DFT results

Task: estimate the DFT (PBEsol) result for interstitial C at an asymmetric Σ75 (3 -4 0)/(2 -11 10) GB in fcc Cu, 52.2° (site ranked 10 of 70 by stability with a machine-learned interatomic potential (1 = most stable), 1.04 solute atoms/nm²) (remark: not checked against measurements).
Answer: energy of segregation from the most favorable bulk Cu site (negative for exothermic segregation) -0.73 eV